When anatase TiO2 with 2 N for O and 1 O vacancy in 16 formula units (lowest arrangement found, stress-free) is calculated with HSE06 on r2SCAN+rVV10 geometries (remark: the same calculation in r2SCAN+rVV10 missed its lab check; these methods wrongly put other TiO2 phases below rutile), the energy relative to rutile is -117.9 meV per formula unit.